Computed values

TaSn3S4Se4 [P2/m], As substituting for S (next to 2 Sn and 1 Ta), 1 in 8; MS-B86bl (remark: doubtful: it includes the strain energy of another functional's geometry); substitution energy: 1.23 eV
Ga8PAs7 [I-42m], Pb substituting for Ga (next to 3 As and 1 P), 1 in 16; SCAN+rVV10 (remark: doubtful: it includes the strain energy of another functional's geometry); substitution energy: 1.89 eV
SrScSb [I4/mmm], Hf substituting for Sc, 1 in 10; r2SCAN+rVV10 (remark: doubtful: it includes the strain energy of another functional's geometry); substitution energy: 0.90 eV
Cs3PtH5 [P4/mbm], Li substituting for Pt (Li_Pt), substituted fraction x = 1/4; PBEsol; substitution energy: 3.24 eV
Au3O4 [P2_1/c], Pd substituting for Au (Pd_Au) (site 2 of 2), substituted fraction x = 1/12; PBEsol; substitution energy: -1.11 eV
MgHg5SeTe5 [P1], P substituting for Te (P_Te) (site 2 of 5), substituted fraction x = 1/15; r2SCAN; substitution energy: 1.15 eV
GeSi7C7Sn [P3m1], In substituting for Si (In_Si) (site 4 of 7), substituted fraction x = 1/21; LDA (remark: doubtful: it includes the strain energy of another functional's geometry); substitution energy: 0.44 eV
CsHg [P-1], Al substituting for Hg (Al_Hg) (7-fold site), substituted fraction x = 1/16; PBEsol; substitution energy: 1.10 eV
ScZrRh2 [P4/mmm], Ti substituting for Sc (Ti_Sc), substituted fraction x = 1/8; PBEsol; substitution energy: 0.72 eV
Sr3ScRhO6 [R-3c], Na substituting for Sr, 1 in 12; r2SCAN; substitution energy: 3.62 eV
FeGa3 [P42/mnm], Sc substituting for Ga (2-fold site), 1 in 24; PBEsol; substitution energy: -0.04 eV
Sc3RuCoGa4 [P3], Cd substituting for Ga (Cd_Ga) (4-fold site), substituted fraction x = 1/12; r2SCAN; substitution energy: 1.19 eV
Ti3NSe [Cmcm], Te substituting for Se, 1 in 6; r2SCAN; substitution energy: 1.59 eV
NbNi2Si2 [I4/mmm], Co substituting for Ni (Co_Ni), substituted fraction x = 1/10; MACE-MPA-0 (machine-learned potential); substitution energy: 0.05 eV
wadsleyite-type Zn2SiO4, In substituting for Zn (In_Zn) (site 2 of 3), substituted fraction x = 1/8; r2SCAN+D3(BJ)-ATM; substitution energy: 2.24 eV
keatite (SiO2) [P4_32_12], As substituting for Si (As_Si) (site 1 of 2), substituted fraction x = 1/12; HSE06; substitution energy: 6.96 eV